compound; symmetry; experiment; functional; remark; formation enthalpy [eV/atom]
orthorhombic Al2InBaGe; Imm2; -; DFT (PBEsol); -; -0.31
monoclinic ZnCu2GeSe2S2; C2; -; DFT (r2SCAN); -; -0.50
tetragonal Zr2Si3C5; I-4m2; -; DFT (r2SCAN); -; -0.19
tetragonal Au2TaMg; I4/mmm; -; r2SCAN+SOC; -; -0.17
cubic gallium vanadate; F-43m; -; TM; -; -2.06
CaLaPtCu; P3m1; -; DFT (PBEsol); -; -0.54
HfSnO4; Pmn21; -; DFT (PBEsol); -; -2.47
tetragonal InAu2Ni; P4/mmm; -; DFT (PBEsol); -; -0.01
Sr2SBr2; R-3m; -; RPA@r2SCAN; -; -2.51
Ta2WRu; Fm-3m; -; rSCAN; doubtful: it includes the strain energy of another functional's geometry; -0.31
PtNi2Ge3; P4/mmm; -; RPA@r2SCAN; -; 0.01
Sn6Se2Te3S; C2; -; PET-MAD-S 1.6 (machine-learned potential); -; -0.33
rhombohedral BiInTe2; R3m; -; PET-MAD-S 1.6 (machine-learned potential); -; -0.29
cubic CdHe2SnF6; Fm-3m; -; DFT (PBEsol); -; -1.89
Sr2AsBr; R-3m; -; DFT (r2SCAN); -; -1.90
PtGaSi; P4/nmm; -; DFT (PBEsol); -; -0.58
tetragonal CuPdTi; I4mm; -; DFT (PBEsol); -; -0.45
tetragonal GaInNi4Ti6; I4/mmm; -; SOGGA11; -; -0.33
rhombohedral calcium hafnate; R3c; CaHfO3 (Pnma): formation enthalpy -433 kcal/mol (298 K); DFT (LDA); -; -3.72
monoclinic PtPdBa2Te2; Pc; -; DFT (r2SCAN); -; -1.32
tetragonal Pt3Sc2Ca; P4/mmm; -; OFR2; doubtful: it includes the strain energy of another functional's geometry; -1.14
tetragonal CuScSe2; P-421m; -; DFT (PBEsol); -; -1.11
tetragonal Ga3Cu3SiSe8; P-4; -; WC; doubtful: it includes the strain energy of another functional's geometry; -0.44
Rb2GeClBr3; Immm; -; DFT (PBEsol); -; -1.44
AgCd2GaTe4; Pmn21; -; DFT (PBEsol); -; -0.29
trigonal SrBa2O3; P-3m1; -; DFT (LDA); -; -2.90
tetragonal Al3Au4; I4/mmm; -; r2SCAN+SOC; -; -0.39
tetragonal WK2RbS4; I-42m; -; r2SCAN+SOC; -; -1.14
Al2GaN3; R3; -; PET-OMAD-S (machine-learned potential); -; -1.20
Ta3Al5; Fmm2; -; DFT (r2SCAN); -; -0.14
WCo2Ni; P4/mmm; -; PET-OMat-S (machine-learned potential); -; -0.02
trigonal strontium zinc oxide; P3121; -; BEEF-vdW; -; -2.16